DFT results

Formula & Symmetry & Theory & Remark & Bulk modulus [GPa] \\
\hline
AgHg2BSe4 & I-4 & MACE-MPA-0 (machine-learned potential) & - & 51 \\
AuPtRhHf & Pmmm & DFT (PBEsol) & - & 232 \\
MgNaKSiS$_4$ & I222 & DFT (PBEsol) & doubtful: the cell is unstable against strain in DFT & 32 \\
LiTiIrSn & F-43m & AM05 & - & 158 \\
LaPt2Al & R-3m & PET-OMat-S (machine-learned potential) & - & 100 \\
TiAg$_2$BeSe$_4$ & I-4 & DFT (PBEsol) & - & 65 \\
Ca2Cu3Si & R-3m & HSE06 hybrid DFT & - & 65 \\
Sn$_3$InRh$_2$ & Fmm2 & MACE-MPA-0 (machine-learned potential) & - & 100 \\